According to BLYP, Cs substituting for Ba (14-fold site) in Ba3Ag2 (R-3) (1 in 18) has a density of states within about 0.4 eV of the Fermi level of 0.891 states/eV per atom.
At the r²SCAN level, the (112̄0) face of C4 Ta3 Ti1 (R3̄m) (6.2 Å thick) shows a work function of 4.1 eV.